tetragonal C2HgN2 (space group I-42d), under 2 GPa by HSE06+D3 → length of lattice vector a 9.309 angstrom, unit-cell parameter c 8.502 angstrom, volumetric mass density 4.555 g/cm3, average nearest-neighbour interatomic distance 1.330 angstrom, minimum distance from N to its nearest neighbors 1.154 angstrom, longest N–X distance (X = first-shell neighbor) 1.154 angstrom [experiment: C2HgN2 (I-42d) at ambient pressure: density = 4 g/cm³; C2HgN2 (tetragonal, I-42d) at ambient pressure: a = 9.643, c = 8.88 Å]
monoclinic Cu7Co3 (space group Cm) by SevenNet-l3i5 (machine-learned potential) → V/N 11.5 Å³ per atom
rhombohedral ErAgS2 (space group R-3m) by PBEsol+SOC → total magnetic moment per atom 0.68 μB per atom
tetragonal Zn4Co3Fe (space group P4/mmm), constrained to the FeCo3Al4 lattice by PBEsol → average nearest-neighbour interatomic distance 2.434 angstrom, Zn-site bond length averaged over the 8 nearest neighbours 2.449 angstrom
Mg8SeTe7 (space group Fmm2) by PET-OMat-S (machine-learned potential) → V/N 33.5 Å³ per atom
rhombohedral Pb5S2SeTe2 (space group R-3m) by PET-MAD-S 1.6 (machine-learned potential) → elastic constant C44 37.81 GPa, ν (Hill average) 0.286, speed of sound (longitudinal, polycrystalline) 3.161 km/s, transverse wave speed c_T in a polycrystalline solid 1.730 km/s, Debye temperature from elastic wave velocities 183.7 K
monoclinic CuP2MoSe6 (space group C2/m) by optPBE-vdW (remark: doubtful: it includes the strain energy of another functional's geometry) → formation energy -0.08 eV/atom
tetragonal CoMn4Nb5 (space group P4/mmm) by r2SCAN → V/N 14.3 Å³ per atom
monoclinic chromium monosilicide (CrSi) (space group P2_1/c), ε = -3% along [100], all other strain components zero by rSCAN → electronic density of states near the Fermi level (within about 0.2 eV) 0.562 states/eV per atom
monoclinic C2H8IN (space group C2/m) by r2SCAN+D3(BJ) → harmonic mean of the directional hole effective masses 1.697 mₑ
monoclinic MgSr2BaTe4 (space group P2/m) by B1WC → computed E_g^dir 2.217 eV
orthorhombic Sn3GeSi2 (space group C222_1) by HSEsol → computed E_gap 0.82 eV
SrTa2Sb2O11 (space group Cm) by mTASK → conduction-band effective mass 0.57 mₑ
cubic Hg3CdS4 (space group P-43m) by MACE-MPA-0+D3(BJ) (machine-learned potential) → formation energy -0.32 eV/atom
body-centered cubic argon by TASK → conduction-band effective mass 0.62 mₑ [experiment: Ar (solid, Fm-3m): electron mass = 0.45 m_e (from Wannier series of methyl iodide impurity, impurity absorption spectra)]
Y3PS2 (space group C2/c) by vdW-DF2 (remark: doubtful: it includes the strain energy of another functional's geometry) → total energy with respect to the Immm-ordered phase 0.161 meV/atom
orthorhombic NbBa3O5 (space group Immm) by MACE-MPA-0 (machine-learned potential) (remark: without LO-TO splitting) → highest phonon wavenumber at q = 0 (without LO–TO splitting) 455 cm^-1
Cr2TaMoC4 (space group P2/m) by PBEsol → V/N 9.5 Å³ per atom
rhombohedral SnTiHfS6 (space group R-3), ε = +2.25% along [11-20], all other strain components zero by r2SCAN+D3(BJ) → E(ε) − E(0) 4.009 meV/atom, axial stress under uniaxial loading (tensile positive) 2.755 GPa
tetragonal NbGaBa2O6 (space group P4/mmm) by PBEsol → elastic constant C33 222.9 GPa, elastic constant C44 104.6 GPa, ν (Hill average) 0.243, speed of sound (longitudinal, polycrystalline) 6.568 km/s, transverse wave speed c_T in a polycrystalline solid 3.829 km/s, Debye temperature from elastic wave velocities 536.6 K
orthorhombic Sn2Cd2STe3 (space group Pmmm) by PET-OMAD-S (machine-learned potential) → Hill shear modulus 24.20 GPa, Young's modulus (Voigt–Reuss–Hill average) 62.53 GPa, ν (Hill average) 0.292, speed of sound (longitudinal, polycrystalline) 3.490 km/s, transverse wave speed c_T in a polycrystalline solid 1.891 km/s, Debye temperature from elastic wave velocities 209.7 K
hexagonal PbSi4O9 (space group P-6c2) by PBEsol → Debye temperature from elastic wave velocities 497.7 K
tetragonal manganese mononitride (MnN) (space group I4/mmm), (001) plane strained biaxially by -1% by PBEsol+SOC → total magnetic moment per atom 0.00 μB per atom
RbInS2 (space group R-3m) by TASK → computed E_gap 3.28 eV
CsCaP (space group P4/nmm) by r2SCAN → bulk modulus B_0 24 GPa
orthorhombic lead tetroxide (Pb3O4) (space group Pbam), under 6 GPa by LDA → conduction-band effective mass 0.45 mₑ
monoclinic Mg3Ag5 (space group C2/m) by r2SCAN → volumetric mass density 7.147 g/cm3, average nearest-neighbour interatomic distance 2.866 angstrom, length of lattice vector a 9.280 angstrom, unit-cell edge length b 4.000 angstrom, unit-cell parameter c 8.553 angstrom, interaxial angle β in the conventional cell 116.3 deg
orthorhombic TaMg3O4 (space group Cmmm) by r2SCAN → length of lattice vector a 6.226 angstrom, unit-cell edge length b 8.736 angstrom, unit-cell parameter c 2.885 angstrom, volumetric mass density 6.728 g/cm3, average nearest-neighbour interatomic distance 2.095 angstrom
P2WO6 (space group C2/m) by HSE06 → computed E_gap 2.39 eV
1T-titanium(IV) sulfide, uniaxial strain ε = -1% along [0001] by r2SCAN+D3(BJ) → average lateral strain 0.060 %
Cd4SSe3 (space group Pmm2) by PBEsol+D3(BJ) (remark: doubtful: it includes the strain energy of another functional's geometry) → formation energy -0.50 eV/atom
Ti4FeRh (space group P4/mmm) by r2SCAN → formation energy -0.38 eV/atom